Simulation summary

| formula | symmetry | method | remark | result |
|---|---|---|---|---|
| BeB10CAs2 | No. 8 | hybrid DFT (HSE06) | - | theoretical least direct gap 3.68 eV |
| Li24Zr6O19(O2)5 | No. 8 | hybrid DFT (HSE06) | - | theoretical least direct gap 4.87 eV |
| NH4CrCl3 | No. 14 | hybrid DFT (HSE06) | - | theoretical least direct gap 3.71 eV |
| bismuth copper oxide (BiCu4O4) | No. 1 | r2SCAN+rVV10 | - | theoretical least direct gap 0.25 eV |
| Cs4NaPbNS3 | No. 1 | hybrid DFT (HSE06) | - | theoretical least direct gap 1.47 eV; density 3.92 g/cm³ |
| Ba2PF | No. 62 | DFT (r2SCAN) | - | theoretical least direct gap 1.10 eV |
| Cs2K2LiInSn3 | No. 9 | hybrid DFT (HSE06) | - | theoretical least direct gap 1.17 eV; theoretical band gap with spin-orbit coupling 1.08 eV |
| cerium yttrium oxide (CeYO3) | No. 62 | hybrid DFT (HSE06) | - | theoretical least direct gap 3.98 eV; theoretical band gap with spin-orbit coupling 3.95 eV |
| BaGe2NbN5 | No. 19 | DFT (r2SCAN) | - | theoretical least direct gap 3.08 eV |
| indium iridium oxide (In2IrO5) | No. 2 | DFT (r2SCAN) | - | theoretical least direct gap 0.37 eV |
| yttrium zinc tantalum nitride (Y2Zn2TaN5) | No. 166 | DFT (r2SCAN) | - | theoretical least direct gap 1.00 eV |
| LiErO2 | I41/amd | hybrid DFT (HSE06) | 4f levels left out | theoretical least direct gap 5.89 eV |
| lithium copper niobium sulfide (Li2CuNbS4) | No. 82 | DFT (r2SCAN) | - | theoretical least direct gap 1.37 eV |
| K4MnGa3O8(OH)4 | No. 1 | hybrid DFT (HSE06) | - | theoretical least direct gap 2.16 eV; theoretical band gap with spin-orbit coupling 2.16 eV |
| vanadium tungsten oxide (V2WO7) | No. 14 | r2SCAN+U+rVV10 | - | theoretical least direct gap 0.54 eV |
| Y8MnFe3Sc3AlO24 | No. 9 | hybrid DFT (HSE06) | - | theoretical least direct gap 2.71 eV; theoretical band gap with spin-orbit coupling 2.69 eV |